{"formula": "TiZrHfN3", "sg": "P-6m2", "case": "C at the N position (next to 3 Hf, 2 N and 3 Ti), 1 in 24", "xc": "DFT (PBEsol)", "substitution energy E_sub [eV]": 1.99}
{"formula": "A15 AuTi3", "case": "Pb at the Ti position, 1 in 24", "xc": "hybrid DFT (HSE06)", "substitution energy E_sub [eV]": 1.25}
{"formula": "ReSTe", "sg": "I-4m2", "case": "Co at the Re position, 1 in 8", "xc": "r2SCAN+rVV10", "substitution energy E_sub [eV]": 1.31}
{"formula": "Sc7CBr12", "sg": "R3", "case": "I at the Br position (site 3 of 4), 1 in 24", "xc": "DFT (r2SCAN)", "substitution energy E_sub [eV]": 0.79}
{"formula": "Cu3SbS4", "sg": "Pmn21", "case": "Bi substituting for Cu (site 1 of 2), 1 in 12", "xc": "hybrid DFT (HSE06)", "substitution energy E_sub [eV]": 1.34}
{"formula": "Ta5Si3", "sg": "Fmmm", "case": "In substituting for Si (10-fold site), 1 in 12", "xc": "DFT (PBEsol)", "substitution energy E_sub [eV]": 2.05}
{"formula": "AlFe2Ge", "sg": "Pm-3m", "case": "Pb at the Ge position (site 1 of 2), 1 in 8", "xc": "DFT (r2SCAN)", "remark": "doubtful: the cells may be in different spin or electronic states, so their differences needn't come from the stated change", "substitution energy E_sub [eV]": 3.18}
{"formula": "SnPb4S2Se3", "sg": "R3m", "case": "Bi at the Se position (site 3 of 3), 1 in 12", "xc": "PET-MAD-S 1.6 (machine-learned potential)", "substitution energy E_sub [eV]": 1.88}
{"formula": "Pt2Si3", "sg": "P6_3/mmc", "case": "Ge at the Pt position, 1 in 12", "xc": "DFT (PBEsol)", "remark": "doubtful", "substitution energy E_sub [eV]": 2.34}
{"formula": "Ga7AuLa2", "sg": "P-4m2", "case": "Ag at the Au position, 1 in 4", "xc": "r2SCAN+SOC", "substitution energy E_sub [eV]": 0.72}
{"formula": "Sc4PdAu2Ga", "sg": "R-3m", "case": "In substituting for Ga, 1 in 4", "xc": "rev-vdW-DF2", "remark": "doubtful: it includes the strain energy of another functional's geometry", "substitution energy E_sub [eV]": 0.42}
{"formula": "ordered In0.75Al0.25As", "sg": "Pm", "case": "Cd at the Al position (site 1 of 2), 1 in 4", "xc": "TM", "remark": "doubtful: it includes the strain energy of another functional's geometry", "substitution energy E_sub [eV]": 1.18}
{"formula": "GdVO4", "sg": "I41/amd", "case": "As substituting for O, 1 in 24", "xc": "hybrid DFT (HSE06)", "remark": "doubtful: it includes the strain energy of another functional's geometry", "substitution energy E_sub [eV]": 7.17}
{"formula": "TlLaI", "case": "Sr at the La position in a sheet, 1 in 8", "xc": "r2SCAN+D3(BJ)", "remark": "doubtful: it includes the strain energy of another functional's geometry", "substitution energy E_sub [eV]": 0.15}
{"formula": "Ga2AgAu2Sc", "sg": "P-3m1", "case": "Zr at the Sc position, 1 in 6", "xc": "PET-MAD-S 1.6 (machine-learned potential)", "substitution energy E_sub [eV]": 0.49}
{"formula": "FeHf3N", "sg": "Cmcm", "case": "Al at the Fe position, 1 in 6", "xc": "r2SCAN+rVV10", "remark": "doubtful: it includes the strain energy of another functional's geometry", "substitution energy E_sub [eV]": -0.39}
{"formula": "AgIn5", "sg": "I4/mcm", "case": "Sn substituting for In (9-fold site), 1 in 20", "xc": "GAM", "remark": "doubtful: it includes the strain energy of another functional's geometry", "substitution energy E_sub [eV]": -0.21}
{"formula": "V4O3F5", "sg": "Imm2", "case": "Zr substituting for V (next to 3 F and 3 O), 1 in 12", "xc": "r2SCAN+D3(BJ)", "substitution energy E_sub [eV]": -1.92}
{"formula": "wurtzite ZnO", "sg": "P63mc", "case": "Nb substituting for Zn, 1 in 18", "xc": "DFT (PBEsol)", "substitution energy E_sub [eV]": 0.85}
{"formula": "chalcopyrite CdGeP2", "sg": "I-42d", "case": "Sc at the Cd position, 1 in 8", "xc": "optPBE-vdW", "substitution energy E_sub [eV]": -0.98}
{"formula": "AlCu5Ni2Pt2", "sg": "C2", "case": "Au at the Cu position (next to 2 Al, 6 Cu, 2 Ni and 2 Pt), 1 in 15", "xc": "DFT (r2SCAN)", "substitution energy E_sub [eV]": 0.24}
{"formula": "Sr3MgN", "sg": "Pm-3m", "case": "O substituting for N, 1 in 8", "xc": "MS-B86bl", "remark": "doubtful: it includes the strain energy of another functional's geometry", "substitution energy E_sub [eV]": -4.08}
{"formula": "ZnAg2GeSe4", "sg": "I-4", "case": "As at the Se position, 1 in 16", "xc": "r2SCAN+rVV10", "remark": "doubtful: it includes the strain energy of another functional's geometry", "substitution energy E_sub [eV]": 1.41}
{"formula": "In2Ag2Ca", "sg": "Fmmm", "case": "Sc at the Ca position, 1 in 6", "xc": "DFT (PBEsol)", "substitution energy E_sub [eV]": 0.73}